With PBEsol on r2SCAN+rVV10 geometries, we obtain for a free-standing (110) film of 3 cation layers cut from tetragonal (P42/nmc) ZrO2 (indexed on a 3.6 × 3.6 × 5.2 Å cell, bare) (remark: not checked against measurements; the film left that phase as it relaxed, and what it became depends on the search) a surface excess energy per unit area relative to the parent crystal, averaged over both sides of 1.311 J m⁻², an E_rel (reference: bulk monoclinic P21/c) of 800.2 meV per cation and an abs. face-to-face vacuum-level offset of 0.02 eV.
Calculations on a free-standing (001) slab of monoclinic (P21/c) HfO2 with 4 cation layers (in-plane lattice constants optimized, areas taken before relaxation, unpassivated) with one-shot HSE06 on r2SCAN+rVV10 orbitals and geometries (remark: not checked against measurements; the film left that phase as it relaxed, and what it became depends on the search) yield a surface excess energy per unit area relative to the parent crystal, averaged over both sides of 1.004 J m⁻² and an E_rel (reference: bulk monoclinic P21/c) of 413.0 meV per cation.